{"compound": "ordered In0.5Ga0.5Bi", "system": "(110)-oriented film, thickness: approx. 13 Å, indexing: ordered cell, substitution: As for outermost Bi", "method": "GGA-PBEsol", "remark": "doubtful", "electronic DOS in a window of about ±0.2 eV centered on the Fermi energy [states/eV per atom]": 0.422}
{"compound": "Mg7In2Ga2", "space_group": "C2/m", "system": "(100) surface, 3.4 Å film", "method": "rMS-RPBEl", "electronic DOS in a window of about ±0.2 eV centered on the Fermi energy [states/eV per atom]": 0.612}
{"compound": "orthorhombic Al2MgBaSi", "space_group": "#44", "method": "r²SCAN", "electronic DOS in a window of about ±0.2 eV centered on the Fermi energy [states/eV per atom]": 0.252}
{"compound": "hexagonal Ni2Y2Te", "space_group": "#187", "system": "(11-20) surface plane, 8.0-Å-thick slab", "method": "r²SCAN", "electronic DOS in a window of about ±0.2 eV centered on the Fermi energy [states/eV per atom]": 0.722}
{"compound": "tetragonal InLaO", "space_group": "#129", "system": "(100) surface plane, 10.1-Å-thick slab", "method": "BLYP", "electronic DOS in a window of about ±0.2 eV centered on the Fermi energy [states/eV per atom]": 0.269}
{"compound": "monoclinic Sc5AsSe5", "space_group": "#12", "system": "(100) surface plane, 5.7-Å-thick slab", "method": "N12", "electronic DOS in a window of about ±0.2 eV centered on the Fermi energy [states/eV per atom]": 0.485}
{"compound": "cubic AlRh2Mn", "space_group": "#225", "system": "(110) surface plane, 6.3-Å-thick slab", "method": "HSE", "electronic DOS in a window of about ±0.2 eV centered on the Fermi energy [states/eV per atom]": 0.364, "largest local spin magnetic moment μ_spin [μB]": 4.395}
{"compound": "hexagonal Al6Zn2Ni", "space_group": "#189", "method": "DFT-LDA", "electronic DOS in a window of about ±0.2 eV centered on the Fermi energy [states/eV per atom]": 0.297}
{"compound": "cubic ZnCuLaMg", "space_group": "#216", "system": "(110) surface plane, 7.3-Å-thick slab", "method": "vdW-DF", "electronic DOS in a window of about ±0.2 eV centered on the Fermi energy [states/eV per atom]": 0.855}
{"compound": "CuNi2Sb", "system": "(110)-oriented film, approximately 10 Å thick, with Ag on the outermost Cu sites", "method": "HSE", "electronic DOS in a window of about ±0.2 eV centered on the Fermi energy [states/eV per atom]": 0.371}
{"compound": "tetragonal InNiY2", "space_group": "#123", "system": "(110) surface plane, 9.6-Å-thick slab", "method": "MGGAC", "remark": "doubtful", "electronic DOS in a window of about ±0.2 eV centered on the Fermi energy [states/eV per atom]": 0.544}
{"compound": "BaNiSn2", "space_group": "R-3m", "system": "(11-20) surface, 8.7 Å film", "method": "HSE", "remark": "doubtful", "electronic DOS in a window of about ±0.2 eV centered on the Fermi energy [states/eV per atom]": 0.409}
{"compound": "tetragonal IrMnCaGe2", "space_group": "#119", "system": "(100) surface plane, 8.0-Å-thick slab", "method": "r²SCAN", "electronic DOS in a window of about ±0.2 eV centered on the Fermi energy [states/eV per atom]": 0.443, "spin polarisation in the vicinity of the Fermi level [%]": 11.41, "largest local spin magnetic moment μ_spin [μB]": 3.727}
{"compound": "W2RuIr4Cu", "space_group": "P3m1", "system": "(11-20) surface, 6.8 Å film", "method": "SG4", "electronic DOS in a window of about ±0.2 eV centered on the Fermi energy [states/eV per atom]": 1.048}
{"compound": "tetragonal Ir2FeW", "space_group": "#139", "system": "(100) surface plane, 3.8-Å-thick slab", "method": "LDA+SOC", "electronic DOS in a window of about ±0.2 eV centered on the Fermi energy [states/eV per atom]": 1.332, "largest local spin magnetic moment μ_spin [μB]": 2.200, "maximum absolute site-resolved orbital moment m_orb [μB]": 0.103}
{"compound": "IrYCa", "system": "(110)-oriented film, approximately 7 Å thick, with La on the outermost Ca sites", "method": "vdW-DF2", "electronic DOS in a window of about ±0.2 eV centered on the Fermi energy [states/eV per atom]": 1.195}
{"compound": "tetragonal In2Ti5Sb", "space_group": "#139", "system": "(100) surface plane, 4.1-Å-thick slab", "method": "r²SCAN", "electronic DOS in a window of about ±0.2 eV centered on the Fermi energy [states/eV per atom]": 0.960}
{"compound": "Au8CuGe2", "space_group": "C2/m", "system": "(010) surface, 5.3 Å film", "method": "DFT-LDA", "electronic DOS in a window of about ±0.2 eV centered on the Fermi energy [states/eV per atom]": 0.252}
{"compound": "rhombohedral Ni3S2", "system": "(0001) surface plane, 7.0-Å-thick slab", "method": "GGA-PBEsol", "electronic DOS in a window of about ±0.2 eV centered on the Fermi energy [states/eV per atom]": 1.096}
{"compound": "Ca2Pd6Sb", "space_group": "C2/m", "system": "(100) surface, 4.7 Å film", "method": "HSE", "remark": "doubtful", "electronic DOS in a window of about ±0.2 eV centered on the Fermi energy [states/eV per atom]": 0.263}
{"compound": "tetragonal Ag2RuV", "space_group": "#129", "system": "(101) surface plane, 8.6-Å-thick slab", "method": "HSE", "electronic DOS in a window of about ±0.2 eV centered on the Fermi energy [states/eV per atom]": 0.344}
{"compound": "tetragonal Zn8Ir", "space_group": "#139", "method": "HISS", "electronic DOS in a window of about ±0.2 eV centered on the Fermi energy [states/eV per atom]": 0.227}
{"compound": "PdSc2Si2", "system": "(100)-oriented film, thickness: approx. 13 Å, indexing: ordered cell, substitution: Zr for outermost Sc", "method": "HISS", "electronic DOS in a window of about ±0.2 eV centered on the Fermi energy [states/eV per atom]": 0.327}
{"compound": "cubic SnInZn", "space_group": "#216", "method": "SCAN+rVV10", "remark": "doubtful", "electronic DOS in a window of about ±0.2 eV centered on the Fermi energy [states/eV per atom]": 0.459, "mean magnitude of the group velocity on the Fermi surface [10⁵ m/s]": 11.64}